DFT results

compound & space group & case & functional & remark & result \\
\hline
CaMgTi4O8 & Amm2 & - & SOGGA11 & - & density of states within about 0.4 eV of the Fermi energy 0.459 states/eV per atom; alloy formation enthalpy from the Cmcm parent compounds CaTi$_2$O$_4$ and MgTi$_2$O$_4$ 12.04 meV atom⁻¹ \\
SnGe & Cm & - & r²SCAN & - & density of states within about 0.4 eV of the Fermi energy 0.036 states/eV per atom \\
TaVNbRu & Imma & - & LDA & - & density of states within about 0.4 eV of the Fermi energy 0.676 states/eV per atom \\
NbV$_3$Pd$_8$ & C2/m & fixed Ta$_3$NbPd$_8$ cell & PBEsol & doubtful & density of states within about 0.4 eV of the Fermi energy 0.867 states/eV per atom; spin polarisation of the electronic states near the Fermi level 1.67 %; largest on-site spin moment 0.565 μ_B \\
1T-VSe$_2$ & P-3m1 & - & HSE06+D3(BJ) & - & density of states within about 0.4 eV of the Fermi energy 0.360 states/eV per atom; spin polarisation of the electronic states near the Fermi level 77.36 %; largest on-site spin moment 1.282 μ_B \\
WHf$_3$Te$_8$ & P-6m2 & - & LDA & - & density of states within about 0.4 eV of the Fermi energy 0.391 states/eV per atom \\
Fe6IrRh2Au3 & C2/m & - & HSE06 & - & density of states within about 0.4 eV of the Fermi energy 0.271 states/eV per atom; spin polarisation of the electronic states near the Fermi level -41.23 %; largest on-site spin moment 3.579 μ_B; alloy formation enthalpy from the P4/mmm parent compounds Fe$_2$RhAu and Fe$_2$IrAu -39.47 meV atom⁻¹ \\
Ti$_3$Pb & Cmcm & - & r2SCAN+SOC & - & density of states within about 0.4 eV of the Fermi energy 1.125 states/eV per atom \\
BaLaIn4 & P6/mmm & - & HSE06 & doubtful: it relaxed to a cell whose proportions differ from the given one's by over 8% & density of states within about 0.4 eV of the Fermi energy 0.565 states/eV per atom; second-order elastic constant C$_{11}$ 90.40 GPa; second-order elastic constant C$_{12}$ 8.26 GPa; second-order elastic constant C$_{13}$ 39.99 GPa; second-order elastic constant C$_{33}$ 19.16 GPa; second-order elastic constant C$_{44}$ 26.00 GPa \\
NiAs-type AlAs & - & - & HISS & doubtful & density of states within about 0.4 eV of the Fermi energy 0.136 states/eV per atom \\
CrTe$_2$ & Pa-3 & - & TM & - & density of states within about 0.4 eV of the Fermi energy 0.540 states/eV per atom; spin polarisation of the electronic states near the Fermi level 6.75 %; largest on-site spin moment 2.697 μ_B \\
Ta$_2$NbRh$_9$ & P-3m1 & - & HSE06 & - & density of states within about 0.4 eV of the Fermi energy 0.372 states/eV per atom; modulus of rigidity (Hill average) 174.9 GPa; Young's modulus E in the Hill approximation 438.1 GPa; second-order elastic constant C$_{11}$ 552.5 GPa; second-order elastic constant C$_{12}$ 180.5 GPa; second-order elastic constant C$_{13}$ 153.2 GPa \\
beta-Ti$_3$Au & - & - & HSE06 & - & density of states within about 0.4 eV of the Fermi energy 0.654 states/eV per atom \\
Zr$_3$Rh$_2$Cu & P4/mmm & - & LDA & - & density of states within about 0.4 eV of the Fermi energy 0.881 states/eV per atom \\
In$_3$N$_2$ & C2/m & - & SCAN+rVV10 & - & density of states within about 0.4 eV of the Fermi energy 0.118 states/eV per atom \\
Cd$_5$HgS$_4$Se$_2$ & P-3m1 & - & optB88-vdW & doubtful & density of states within about 0.4 eV of the Fermi energy 0.320 states/eV per atom \\